DFT results

Compound & System & Method & Average Li–O bond length over 3 bonds to the defect Li [angstrom] & Average Mg–O bond length over 4 bonds to the defect Mg [angstrom] \\
\hline
ZnO & Mg substituting for Zn paired with the Li interstitial ($\mathrm{Mg_{Zn}}$–$\mathrm{Li_{i}}$), defect charge +1, Cs point symmetry & PBEsol at r2SCAN's lattice & 1.925 & 1.981 \\